diamond-cubic Ge, Sb on a lattice site adjacent to H at an interstitial site, at the measured lattice, charge 0, atom: Sb with 4 Ge at 2.62 to 3.03 Å, part of the defect by PBEsol ΔSCF on r2SCAN geometries (remark: such values missed their lab check, which had only other elements; one k-point can split like atoms by about 0.3 eV) => Sb 3d binding energy minus that of antimony substituting for germanium in charge state +1 -0.72 eV